{"formula": "1T-TiTe2", "xc": "PBEsol", "net spin moment [μ_B/atom]": 0.0}
{"formula": "triclinic V4O7", "sg": "P-1, #2", "xc": "revPBE", "net spin moment [μ_B/atom]": 0.5}